Calculated properties

SnSb2Te4, sheet by DFT (PBEsol) → unit-cell parameter a 4.290 Å, average nearest-neighbor distance 3.036 Å, thickness excluding van der Waals radii 11.01 Å, shortest Sn–X distance (X in the first shell) 3.111 Å, longest Sn bond length in the first coordination shell 3.111 Å
HfZr2N3 in #11, uniaxial strain ε = +0.5% along [100] by DFT (PBE) → unit-cell parameter a 5.640 Å, cell length b 3.229 Å, c 7.914 Å, theoretical density 9.285 g/cm³, average nearest-neighbor distance 2.264 Å, shortest Zr–X distance (X in the first shell) 2.290 Å
wurtzite Si0.5Ge0.5 in #186 by DFT (r2SCAN) (remark: doubtful: it includes the strain energy of another functional's geometry) → E − E(R3) 5.30 meV per atom
niningerite (magnesium sulfide), +2.25% equibiaxial strain in (111) by PBE+D3(BJ) → total (electronic + ionic) dielectric constant 16; vs experiment: unstrained MgS (rock salt, Fm-3m): static permittivity 11